DFT results

TM gives a neutral carbon monovacancy (VC) (site 1 of 5) in Ti₃WZrC₅ (R3m, #160) (supercell size: 40 atoms) a density of states within about 0.4 eV of the Fermi energy of 0.278 states/eV per atom.

vdW-DF-cx predicts that Pd₅Ni₃Se₈ (C2/m, #12) (remark: doubtful: it includes the strain energy of another functional's geometry) has a formation energy from the elements of -0.18 eV/atom.

PET-OMat-S (machine-learned potential) gives a neutral Cr-on-Mn antisite in MnCr2Se4 (P-1) (28-atom cell, from the pure elements) (remark: doubtful) an E_form of 0.18 eV.

r2SCAN meta-GGA gives a neutral astatine monovacancy (VAt) in MgH₄O₂At₂ (C2/m, #12) (36-atom supercell, elemental reference states) an E_form of 3.64 eV.

HISS predicts that Rh₄Ir₅ (I4/mmm, #139) has a theoretical E_gap of 0.00 eV.

r2SCAN meta-GGA gives a neutral sulfur monovacancy (VS) in Zn₂MgSSe₂ (I-4m2, #119) (54-atom supercell, elemental reference states) an E_form of 4.22 eV.

DFT (PBEsol) predicts that Sn₆Fe₄Mg (I-42m, #121) (remark: without LO-TO splitting) has a highest Γ-point phonon frequency of 304 cm-1.

HSE06 hybrid DFT gives PtSr₃ (P6₃22, #182) a C44 of 12.52 GPa, a VRH Poisson's ratio of 0.257, a polycrystalline longitudinal sound velocity of 2.852 km s⁻¹, a S-wave velocity of the polycrystalline material of 1.631 km s⁻¹ and a Debye temperature ΘD from the average sound velocity of 154.2 K.